When BaScSe2F (space group No. 123) (lattice parameters set to BaScS2F values) is calculated with r²SCAN, the average distance from each atom to its closest neighbor is 2.510 Å and the mean bond length between the Se site and its 2 nearest neighbours is 2.553 Å. When HfV3C2N2 (space group No. 156) (lattice parameters set to HfTa3C2N2 values) is calculated with r²SCAN, the average distance from each atom to its closest neighbor is 2.232 Å and the mean bond length between the V site and its 6 nearest neighbours is 2.244 Å. When WRuIrRh (space group No. 47) (lattice parameters set to WRuIrCo values) is calculated with r²SCAN, the average distance from each atom to its closest neighbor is 2.639 Å and the mean bond length between the Rh site and its 12 nearest neighbours is 2.663 Å. When Sr3TaN3 (space group Cmcm) (on the lattice of Ca3TaN3) is calculated with r²SCAN, the average distance from each atom to its closest neighbor is 2.170 Å and the mean first-shell distance at the Sr site is 2.558 Å. When BeS (beryllium sulphide) (space group No. 136) (biaxially strained by +4.5% in the (001) plane, cell otherwise fixed) is calculated with r²SCAN, the average distance from each atom to its closest neighbor is 2.132 Å, the shortest S–neighbor distance in the first coordination shell is 2.132 Å and the maximum distance from S to its first-shell neighbors is 2.212 Å. When Ti2Mn3Fe (space group No. 166) (lattice parameters set to Sc2Mn3Fe values) is calculated with GGA-PBEsol, the average distance from each atom to its closest neighbor is 2.536 Å and the mean bond length between the Ti site and its 16 nearest neighbours is 2.872 Å. We ran r²SCAN on Ba3P2O8 (space group R-3m) (+6.75% shear strain between [1-100] and [11-20]) and found that its average distance from each atom to its closest neighbor is 1.805 Å, its shortest P–neighbor distance in the first coordination shell is 1.536 Å and its maximum distance from P to its first-shell neighbors is 1.555 Å. We ran GGA-PBEsol on FeCo2Mg4 (space group I4/mmm) (on the lattice of FeCo2Al4) and found that its average distance from each atom to its closest neighbor is 2.436 Å and its mean bond length between the Mg site and its 6 nearest neighbours is 2.436 Å.